First-principles data

HSE06 on r2SCAN geometries gives an O atom (bonded to 1 Ga and 3 Zn; 2.63 Å from the defect) at interstitial H (charge -1; as H on metal; nearest metals Ga at 1.6 Å, Zn at 2.0 Å, Ga at 2.7 Å, Ga at 2.8 Å and Zn at 3.0 Å) in a-InGaZnO4 (cooling rate 3 K/ps) (remark: such values missed their lab check; a learned potential made the glass; usually not the lowest form at this charge) a C_Q (e²qQ/h) of ¹⁷O of 2.65 MHz.